First-principles data

Task: estimate the HSE result for In₃BP₂As₂ in Amm2 (remark: without LO-TO splitting).
Answer: highest zone-center phonon frequency 561 cm⁻¹

Task: estimate the EAM (force field) result for Co₂AuCu in P4/mmm (remark: doubtful: it relaxed to a cell whose proportions differ from the given one's by over 8%; without LO-TO splitting).
Answer: highest zone-center phonon frequency 244 cm⁻¹

Q: What does DFT-LDA give for SnCdS₂ in R3̄m (remark: without LO-TO splitting)?
A: The highest zone-center phonon frequency is 240 cm⁻¹.

Task: estimate the PET-OMat-S (machine-learned potential) result for MgScCu₂ in P6₃/mmc (remark: without LO-TO splitting).
Answer: highest zone-center phonon frequency 295 cm⁻¹

Task: estimate the DFT-LDA result for stannite Cu₂CdGeTe₄ (remark: without LO-TO splitting).
Answer: highest zone-center phonon frequency 222 cm⁻¹

Q: What does PET-OMat-S (machine-learned potential) give for TaVPd₁₀ in C2/m (in the unit cell of HfTaPd₁₀) (remark: without LO-TO splitting)?
A: The highest zone-center phonon frequency is 211 cm⁻¹.

Task: estimate the r²SCAN result for MnRh₂Al₃ in P4/mmm (+3% biaxial strain in (110), no Poisson relaxation) (remark: without LO-TO splitting).
Answer: highest zone-center phonon frequency 367 cm⁻¹

Q: What does GGA-PBEsol give for WGe in P2₁3 (-3% [111] uniaxial strain) (remark: without LO-TO splitting)?
A: The highest zone-center phonon frequency is 314 cm⁻¹.